| crystal | system | theory | remark | result |
|---|---|---|---|---|
| hydroxylated m-HfO2(-111) with terminal and bridging OH coverages of 2.3 and 2.3 nm⁻² | C atom (bonded to H, 2 C and Zr; one of 5 alike) of intact adsorbed ZrCp(NMe2)3, θ = 0.76 nm⁻² | r²SCAN ΔSCF on r²SCAN+rVV10 geometries | not checked against measurements | core-level C 1s binding-energy shift (relative to C bonded to H, 2 C and Zr in gaseous ZrCp(NMe2)3) 0.17 eV; initial-state part of the C 1s shift (relative to C bonded to H, 2 C and Zr in gaseous ZrCp(NMe2)3) 0.99 eV; final-state (screening) part of the C 1s shift (relative to C bonded to H, 2 C and Zr in gaseous ZrCp(NMe2)3) -0.82 eV |
| amorphous SiO2 with 4.1 OH per nm² | C atom (in a molecule with no bond to the surface; bonded to 2 H, N and C; one of 4 alike) of intact adsorbed SiH2(NEt2)2, coverage 0.69 per nm² | r²SCAN ΔSCF on r²SCAN+rVV10 geometries | not checked against measurements; one small patch, and a learned potential made the glass; the surface is metastable, as it has a lower form | core-level C 1s binding-energy shift (relative to C bonded to 2 H, N and C in gaseous SiH2(NEt2)2) -0.17 eV; initial-state part of the C 1s shift (relative to C bonded to 2 H, N and C in gaseous SiH2(NEt2)2) 0.54 eV; final-state (screening) part of the C 1s shift (relative to C bonded to 2 H, N and C in gaseous SiH2(NEt2)2) -0.71 eV |